* Sn on Bi's site in free-standing monolayer BiOCl: dielectric-dependent range-separated hybrid r²SCAN (remark: one charge is never the lowest in HSE06 (negative U); such values missed their lab check) (0/+1) charge transition level above the VBM 3.03 eV, (0/+1) charge transition level below the CBM 1.90 eV, (+1/0) charge transition level relative to the vacuum level -5.78 eV, (-1/0) charge transition level above the VBM 2.56 eV, (-1/0) charge transition level below the CBM 2.37 eV, (0/-1) charge transition level relative to the vacuum level -6.25 eV